- cubic Pa3Sb4(1 0 0) slab (space group I-43d, cubic), outermost layer Pa, subsurface 2 Sb: r2SCAN+rVV10 work function 3.49 eV
- hexagonal MoRu7(0001) slab (space group P-6m2, hexagonal), outermost layer 4 Ru, subsurface MoRu3: DFT-r2SCAN work function 4.81 eV
- orthorhombic HfZr2FeCu2Al3(1 0 0) slab (space group Amm2, orthorhombic), outermost layer HfZr2Fe, subsurface Cu2Al3: DFT-r2SCAN work function 4.13 eV
- Ni3O4 (space group Fd-3m), (100) surface, ending in Ni over Ni2O4: DFT-r2SCAN work function 4.81 eV
- LaCeBr4 (space group P2/m), (100) surface, ending in Br over La: r2SCAN+rVV10 work function 4.12 eV
- tetragonal MnCuAs(1 1 1) slab, outermost layer As, subsurface Mn: DFT-r2SCAN work function 4.37 eV
- MnN (space group F-43m), (111) surface, ending in Mn over N: DFT-r2SCAN work function 3.42 eV
- CaCu2Al5 (space group Immm), (103) surface, ending in Cu over 2 Al: DFT-r2SCAN work function 4.13 eV
- tetragonal Ba3GeO(0 0 1) slab (space group I4/mcm, tetragonal), outermost layer a half-occupied layer of Ba2O, subsurface BaGe: r2SCAN+rVV10 work function 2.35 eV
- Mg3MnNi2 (space group Fd-3m), (110) surface, ending in half a plane of Ni over Mg2MnNi2: DFT-r2SCAN work function 3.90 eV
- tetragonal Pd5AgP(0 0 1) slab (space group P4/mmm, tetragonal), outermost layer 2 Pd, subsurface P: DFT-r2SCAN work function 5.00 eV
- orthorhombic YMoB4(0 1 0) slab (space group Pbam, orthorhombic), outermost layer B, subsurface B and Y: DFT-r2SCAN work function 4.29 eV
- monoclinic Mg5In5Ga2(0 0 1) slab (space group C2/m, monoclinic), outermost layer a half-occupied layer of MgIn2, subsurface Mg2In: DFT-r2SCAN work function 4.00 eV
- HoPd2Sn (space group Fm-3m), (100) surface, ending in HoSn over 2 Pd: DFT-r2SCAN work function 3.41 eV
- monoclinic La5Sn2O12(0 0 1) slab (space group C2/m, monoclinic), outermost layer La, subsurface 2 O: DFT-r2SCAN work function 3.42 eV
- Sr2CaPd4Sb3 (space group P-4m2), (001) surface, ending in half a plane of Pd over CaSb: DFT-r2SCAN work function 3.21 eV
- orthorhombic Y4Mg2C(0 1 0) slab (space group Cmmm, orthorhombic), outermost layer Mg, subsurface Y: DFT-r2SCAN work function 2.91 eV
- Cu3Co(PO4)4 (space group Pm), (10-1) surface, ending in 3 O over Cu: DFT-r2SCAN work function 8.03 eV
- orthorhombic Hf3Pd4P3(1 0 0) slab (space group Pnma, orthorhombic), outermost layer HfP, subsurface Hf: DFT-r2SCAN work function 3.91 eV
- tetragonal Sc4TiN4(0 0 1) slab (space group I4/m, tetragonal), outermost layer Sc4TiN4, subsurface Sc4TiN4: DFT-r2SCAN work function 2.76 eV
- cubic Sc4Ir7Si6(2 1 1) slab (space group Im-3m, cubic), outermost layer 2 Sc, subsurface Si: DFT-r2SCAN work function 3.65 eV
- hexagonal Nb4GaC3(10-10) slab (space group P6_3/mmc, hexagonal), outermost layer Ga (out of Nb2GaC2), subsurface 2 Nb (out of Nb4C2), 2 C (out of Nb2GaC2), Nb2Ga (out of Nb2GaC2), Nb2C2 (out of Nb4C2), Nb2C2 (out of Nb2GaC2) and Nb2GaC2: DFT-r2SCAN work function 3.82 eV
- Ni3PtSi2 (space group P4mm), (111) surface, ending in Si over Ni: DFT-r2SCAN work function 5.04 eV
- orthorhombic LaIn2(0 1 1) slab (space group Imma, orthorhombic), outermost layer La, subsurface In: DFT-r2SCAN work function 3.01 eV
- Heusler MgNi2In(1 1 1) slab, outermost layer Mg, subsurface Ni: DFT-r2SCAN work function 3.39 eV
- rhombohedral BiInTe2(10-14) slab (space group R-3m, rhombohedral), outermost layer BiInTe2, subsurface BiInTe2: r2SCAN+rVV10 work function 4.04 eV
- beta-ThAs2(0 0 1) slab, outermost layer As, subsurface Th: DFT-r2SCAN work function 5.19 eV
- L12 LuAl3(1 1 0) slab, outermost layer 2 Al, subsurface LuAl: DFT-r2SCAN work function 4.09 eV
- rhombohedral Zr2Co3Ir(10-11) slab (space group R-3m, rhombohedral), outermost layer a half-occupied layer of Zr, subsurface Co2Ir: DFT-r2SCAN work function 3.34 eV
- Sr3Ir4In4 (space group I-43m), (211) surface, ending in 2 In over Ir: DFT-r2SCAN work function 3.15 eV
- ThSiSe (space group I4/mmm), (101) surface, ending in Se over Th: DFT-r2SCAN work function 3.69 eV
- monoclinic Sn4Se3S2(2 0 -1) slab (space group C2/m, monoclinic), outermost layer a half-occupied layer of Sn, subsurface S: r2SCAN+rVV10 work function 4.43 eV